DFT results

Ba3H2Si2O6 (space group R-3m) by HSE => computed E_g 5.9 eV
Al2MgO4 spinel (space group Fd-3m) by an optimally tuned hybrid => computed E_g 9.0 eV
Zn4PS2Br (space group I-42m) by HSE => computed E_g 2.8 eV
Sr8Ag7CuAs8O32 (space group Cmm2) by r2SCANh => computed E_g 1.9 eV
Ru4GeSi3 (space group R3) by DD-r2SCANH with spin-orbit coupling => computed E_g 0.3 eV
BaHo3(OH)10F·H2O (space group P1) by HSE (remark: 4f levels left out) => computed E_g 6.3 eV
HfSi2N4 (space group P-3m1) by HSE => computed E_g 2.1 eV
NaY2OF5 (space group I-4m2) by HSE => computed E_g 7.7 eV